Calculated properties

Formula & Space group & Case & Theory & Remark & Result \\
\hline
tantalum nitride (TaN) & P-6m2 & rhodium atom occupying a tantalum lattice site (Rh_Ta) & DFT (r2SCAN) & - & Bader charge of Rh 0.03 e; magnetic moment of Rh 0 μB; relaxation volume 0.4 Å³; shortest Rh-N distance 2.16 Å; shortest Rh-Ta distance 2.58 Å \\
LiIr3 & Imm2 & - & PBEsol + Boltzmann transport & the same calculation in r2SCAN missed its lab check & electron mean free path at 295 K, as ρλ over the phonon-limited resistivity (along a) 5.81 nm; electron mean free path at 295 K, as ρλ over the phonon-limited resistivity (along b) 4.46 nm; electron mean free path at 295 K, as ρλ over the phonon-limited resistivity (along c) 4.97 nm; current-weighted electron mean free path at 295 K (along a) 6.72 nm; current-weighted electron mean free path at 295 K (along b) 5.23 nm; current-weighted electron mean free path at 295 K (along c) 5.48 nm \\
N2H4 adsorbed at the fluorinated (-111) face of monoclinic ZrO2, 18.0 F per square nanometre & - & coverage 0.75 per nm², intact & ωB97M-V//r2SCAN+rVV10 & not checked against measurements; the surface is metastable, as it has a lower form; a bond of the surface opens & adsorption energy (negative if bound) -1.47 eV \\
GaP (F-43m) with Te replacing 3.12% of the P atoms (7.7×10²⁰ cm⁻³) & - & periodic array of neutral dopants, at the undoped r2SCAN lattice, no spin-orbit coupling & LAK on r2SCAN geometries & not checked against measurements & shift of the valence band edge on doping (aligned at the host's cores) -0.029 eV; spectral weight kept by the valence band edge 99 %; share of the valence band edge on Te 3.4 %; shift of the conduction band edge on doping (aligned at the host's cores) -0.067 eV; spectral weight kept by the conduction band edge 95 %; share of the conduction band edge on Te 2.8 % \\
zircon-type ZrSiO4 & - & aluminum atom occupying a silicon lattice site (Al_Si), charge 0, spin 1/2, about Cs symmetry, nucleus: Si with 4 O at 1.62 to 1.63 Å, 3.55 Å from the atom with the most spin, mean of 2 alike & hybrid DFT (HSE06) & a lower, rearranged state exists; the isotropic part lacks core polarization & isotropic ²⁹Si hyperfine coupling a 1.08 MHz; axial ²⁹Si hyperfine coupling b (A∥ = a + 2b) -0.32 MHz \\
clean (10-10)-oriented GaN surface & - & B atom (in B2H6; bonded to 3 H, and to N of the surface) of reacted B2H6 (rearranged), coverage 1.01 per nm² & r2SCAN+rVV10 & other products may be lower & shortest bond length B-H 1.20 Å; longest bond length B-H 1.43 Å; bond length B-N (to the surface) 1.52 Å; height above the adsorbate-free surface's top heavy atom 1.5 Å \\
In-Ga-Zn oxide (amorphous, 3:2:1 metal atomic ratio) & - & Zn atom (bonded to 4 O; to 5 O without the defect; 2.47 Å from the defect) at an O vacancy (charge +2; the missing O was bonded to 1 Ga and 3 Zn; nearest metals Zn at 2.4 Å, Zn at 2.5 Å, Zn at 2.6 Å, Ga at 2.7 Å and In at 3.1 Å) & DFT (r2SCAN) & such values missed their lab check; a learned potential made the glass & quadrupole coupling C_Q of ⁶⁷Zn 28.2 MHz; field-gradient asymmetry η 0.53 \\
zinc oxide (ZnO) & P63mc & wurtzite structure, in compression along [0001], other stresses relaxed & HSE06 on r2SCAN geometries & not checked against measurements & ideal compressive strength (estimated at r2SCAN's peak strain) 8.27 GPa \\
silver (Ag) & Fm-3m & iron diffusion by exchange with a vacancy, on Ag's site, paired with a vacancy of Ag & optB86b-vdW on r2SCAN geometries & not checked against measurements & migration barrier (in all three dimensions) 0.78 eV; top of the highest hop in which the guest moves (above the lowest guest-vacancy pair) 0.78 eV; solute-vacancy binding energy (positive if they attract) 0.01 eV \\
SiH2CH2CHCH2* → SiHCH2CHCH2* + H* on the Ni/Si-terminated NiSi(010) surface (lattice parameters b < a < c) & - & - & RPBE//rev-vdW-DF2 & - & activation barrier from the adsorbed reactant 0.24 eV \\
α-alumina & R-3c & germanium atom occupying an aluminum lattice site neighboring a silicon atom occupying an aluminum lattice site (Ge_Al–Si_Al), charge +1, spin 1/2, about C1 symmetry, nucleus: O with 3 Al at 1.84 to 1.94 Å and 1 Ge at 2.14 Å, 2.14 Å from the atom with the most spin & hybrid DFT (HSE06) & this charge is never the stable one & principal ¹⁷O hyperfine value (smallest in size) -57.6 MHz; principal ¹⁷O hyperfine value (middle in size) -57.7 MHz; principal ¹⁷O hyperfine value (largest in size) -95.9 MHz; core-polarization part of the isotropic ¹⁷O hyperfine coupling 9.44 MHz \\
reaction Co(iPr-dad)2* → Co(CH3CH(CH3)NCHCNCH(CH3)CH3)(iPr-dad)* + H* on Si-terminated CoSi2(111) precovered with 6.1 Co per nm² & - & 1.49 nm² cell, iPr-dad: 1,4-diisopropyl-1,4-diazabutadiene & harmonic transition-state theory on RPBE//rev-vdW-DF2 & may be too fast, as any rise to the separated fragments isn't counted; the reactant is unbound in this method, so this means little & log10 of the forward rate constant in s⁻¹ (200 °C) 11.5; log10 of the forward rate constant in s⁻¹ (300 °C) 11.8; log10 of the forward rate constant in s⁻¹ (400 °C) 12.1 \\
a bilayer of α-In2Se3-type Al2Se3 (fourfold side up) on α-In2Se3-type Al2Se3 (fourfold side down) in AbBcA BcAaB stacking & - & sites lettered from the bottom, anions in capitals & optB86b-vdW & not checked against measurements; sensitive to the choice of valence shells & interlayer spacing between the facing atomic planes 3.191 Å \\
thermal ALD of RhAl on Al/Rh-terminated RhAl(110) from [RhCl(CO)2]2, then Al(N(CH3)2)3, then H2 & - & doses: 10 Pa for 2 s then 100 Pa for 10 s then 100 Pa for 10 s, with 5 s purges & a mean-field microkinetic model on RPBE//rev-vdW-DF2 (worse than guessing on published processes) & this model missed its lab check; growth from the precursor alone may be false; the model has no sink for the precursor's carbon, so any that stays limits growth; no growth of RhAl; that may be false, as this functional puts deposition too far uphill; not yet steady; a gap in growth may be false, as a full layer can jam in the model & net Rh growth per cycle (100 °C) 0.048 atoms/nm² \\
dried amorphous SiO2, with strained, exposed Si and 1.4 free OH per nm² & - & C atom (bonded to H, 2 C and Hf; one of 10 alike) of intact adsorbed HfCp2Me2, coverage 0.69 per nm² & r2SCAN on r2SCAN+rVV10 geometries & one small patch, and a learned potential made the glass; the surface is metastable, as it has a lower form; partly dissociated, with a bond stretched by over 18%; at best metastable, as a reacted form is lower & Bader charge of C (ground state) -0.23 e; Bader charge of C (with the core hole, counting its charge) -1.29 e; adsorbate's gain of Bader electrons with the core hole (which overstates the charge transfer) 0.07; range of the initial-state C 1s shifts over the like atoms (highest less lowest) 0.37 eV \\
Ta & Im-3m & interstitial F at the ⟨100⟩ edge dislocation, Burgers vector ⟨100⟩, line along ⟨011⟩, glide plane (011), one defect per 9.3 Å of line & RPBE on PBEsol geometries & the same calculation in r2SCAN missed its lab check & binding energy to the dislocation (positive if they attract) 1.74 eV \\